Computed values

- lanthanum cadmium silicide (La5CdSi2) (No. 140): r²SCAN enthalpy of formation -0.5 eV atom⁻¹
- scandium nickel iridium silicide (Sc2Ni3IrSi4) (No. 115): r²SCAN enthalpy of formation -0.9 eV atom⁻¹